Calculated properties

Calculations on Li at the Mg position in NiAs-type magnesium selenide with the study of a defect (r2SCAN+rVV10, against HSE06's band edges, with one trapped carrier's self-interaction removed) yield a mid-gap defect formation energy in the most favourable chemical-potential limit of -0.58 eV. Calculations on monoclinic Ba3Sr(O2)4 (#13) with G0W0 from r2SCAN yield a quasi-particle gap from single-shot GW of 4.97 eV. With r²SCAN, we obtain for monoclinic Sr2Cu2ThS5 (#12) a mean atomic volume of 22.5 Å^3/atom. Calculations on tetragonal AgCu2PSe4 (#121) with r²SCAN yield a B0 of 64 GPa. Calculations on tetragonal SrCaW2O8 (#82) with r²SCAN yield a net spin moment of 0.00 μ_B/atom. With G0W0 from r2SCAN, we obtain for trigonal HgAs2O6 (#162) a quasi-particle gap from single-shot GW of 3.13 eV. With HSE, we obtain for NaMg2Mo2O8(OH)·H2O (Cm) a mean atomic volume of 11.4 Å^3/atom. With r²SCAN, we obtain for grandidierite (MgAl3SiO6(BO3)) a net spin moment of 0.00 μ_B/atom. With HSE, we obtain for monoclinic Cs2SiTe3 (#12) a calculated direct band gap of 1.95 eV. Calculations on monoclinic AgAl2Br8 (#12) with HSE yield a calculated band gap Eg of 1.18 eV. With r²SCAN, we obtain for rhombohedral WSi2N4 (#160) a ρ_calc of 6.64 g/cm3, a signed distance to the hull of all other phases (positive above) of -72 meV atom⁻¹ and a cohesive energy of 6.31 eV/atom. With r²SCAN, we obtain for orthorhombic TaZnGa2 (#65) a net spin moment of 0.00 μ_B/atom. With r²SCAN, we obtain for trigonal Sc5Hf3Hg3B12Bi (#156) a net spin moment of 0.00 μ_B/atom. Calculations on orthorhombic PrWN3 (#62) with r²SCAN yield a mean atomic volume of 12.5 Å^3/atom. With r2SCAN+rVV10, we obtain for Cd2Hf3S8 (P4332) a B0 of 52 GPa. Calculations on CoGe3As6 (P-31m) (no spin) with r²SCAN yield a ρ_calc of 5.44 g/cm3, a cohesive energy of 3.25 eV/atom and a total DOS at the Fermi energy of 0.438 per eV per atom. Calculations on the (110) surface of Na4InO (F-43m) with r²SCAN yield a surface formation energy of 0.23 J/m^2. With r²SCAN, we obtain for orthorhombic ScFe2SiC (#63) a modulus of elasticity in shear of 77 GPa and a Young's modulus E of 198 GPa. With r²SCAN, we obtain for the (102) surface of monoclinic Sr2Ni2GeP (#4) (spin polarisation off) a surface formation energy of 0.96 J/m^2. Calculations on the (001) surface of TiTa2Nb2Ni14Te (I-4m2) with RPBE yield a RPBE adsorption energy of H of -0.17 eV, a RPBE adsorption energy of S of 1.61 eV and a RPBE adsorption energy difference E_ads(H) − E_ads(S) of -1.78 eV. Calculations on the (001) surface of monoclinic Cs2Rb2BaSrTh2O8 (#3) with G0W0 from r2SCAN, with the vacuum from r2SCAN (remark: about 1.5 eV more on a face of like energy) yield a G0W0 electron affinity of -2.24 eV and a G0W0 ionization potential of the most stable surface of 3.03 eV. Calculations on rhombohedral Ca2Ni17 (#166) with r²SCAN yield a net spin moment of 0.54 μ_B/atom. Calculations on trigonal tricalcium tellurate (Ca3TeO6) (#163) with r²SCAN yield an E_f of -2.62 eV/atom. With GGA-PBEsol, we obtain for orthorhombic YGe (#62) a calculated band gap Eg of 0.00 eV. As measured, YGe (Cmcm) has a band gap of 0 eV (metallic, no gap). With r²SCAN, we obtain for interstitial H in Sc2Ti5Al13 (P4/mmm) a binding energy of a single interstitial H atom of 0.98 eV, a volume occupied by a single inserted H atom of -0.5 Å³ and a ΔM_tot of the cell on adding one H atom of 1.99 Bohr magnetons. With GGA-PBEsol, we obtain for trigonal Hf8Tl2Al2N5 (#164) a ρ_calc of 12.44 g/cm3, a signed distance to the hull of all other phases (positive above) of 33 meV atom⁻¹ and a total DOS at the Fermi energy of 0.25 per eV per atom. With r²SCAN, we obtain for rhombohedral RbReF6 (#148) an E_f of -2.65 eV/atom. Calculations on the (01-11) surface of trigonal Cs3K(TeO3)2 (#150) (against: Si) with band alignment (HSE06, as a correction to r2SCAN+rVV10) (remark: about 0.6 eV less on a face of like energy) yield a HSE06 electron injection barrier from silicon at the most stable face of 4.14 eV. Calculations on tetragonal Bi2SCl4 (#140) with r2SCAN+D4 yield a mean atomic volume of 28.5 Å^3/atom. Calculations on the (001) surface of GeNb2Te4 (P21/c) with r2SCAN+rVV10 yield an E_vac − E_VBM of 4.60 eV. Calculations on monoclinic AgInHfS4 (#10) with r2SCAN+rVV10 yield a ρ_calc of 5.73 g/cm3, a signed distance to the hull of all other phases (positive above) of 51 meV atom⁻¹ and a cohesive energy of 4.58 eV/atom. With r²SCAN, we obtain for tetragonal Ni2Th7O12 (#139) a ρ_calc of 9.87 g/cm3, a signed distance to the hull of all other phases (positive above) of 84 meV atom⁻¹ and a cohesive energy of 7.61 eV/atom.